{"formula": "In3GaTe2SeS", "sg": "Cm", "case": "+4.5% shear strain between [001] and [010]", "xc": "r2SCAN+D3(BJ)", "remark": "without LO-TO splitting", "highest zone-center phonon frequency [cm⁻¹]": 287}
{"formula": "ordered ZnS0.5Te0.5", "sg": "No. 160", "case": "+3.6% shear strain between [0001] and [1-100]", "xc": "Stillinger-Weber (force field)", "remark": "without LO-TO splitting", "highest zone-center phonon frequency [cm⁻¹]": 448}
{"formula": "In2Ga2BAs5", "sg": "No. 119", "case": "+3% uniaxial strain along [110]", "xc": "GAM", "remark": "without LO-TO splitting", "highest zone-center phonon frequency [cm⁻¹]": 501}
{"formula": "Ce2Ru2Zn", "sg": "Immm", "xc": "MACE-MPA-0 (machine-learned potential)", "remark": "without LO-TO splitting", "highest zone-center phonon frequency [cm⁻¹]": 229}